Simulation summary

Formula; Symmetry; Theory; Remark; Excess enthalpy over a mechanical mixture of Pmm2 Pb2MgGeS4 and Pmm2 Pb2MgGeSe4 [meV per atom]
MgPb2GeSe3S; #25; DFT-PBEsol; -; 9.314
MgPb2GeSe2S2; #5; DFT-r2SCAN; doubtful: the cell and its end members may not have kept one structure; 4.949